According to DFT-LDA, TiTa2CN2 in P-6m2, No. 187 (on the lattice of TiW2CN2) has a calculated band gap of 0.0 eV.